DFT results

MnAsO4·H2O (space group C2/c) by r2SCAN+U → avg. Bader vol. (Mn) 8.2 Å^3, avg. Bader vol. (H) 1.6 Å^3, avg. Bader vol. (As) 7.5 Å^3, avg. Bader vol. (O) 15.4 Å^3
Fe5Zr3P4 (space group Pm) by r2SCAN → mean Bader charge on zirconium atoms 1.56 e, mean Bader charge on iron atoms 0.17 e, mean Bader charge on phosphorus atoms -1.38 e